Computed values

At the BLYP level, the (311) surface of NbIr3 (space group Pm-3m) (5.9 Å film) shows a work function of 3.95 eV.
At the DFT-r2SCAN level, the (111) surface of Ta2Co6B (space group Fm-3m) (4.2 Å film) (remark: doubtful) shows a work function of 5.00 eV.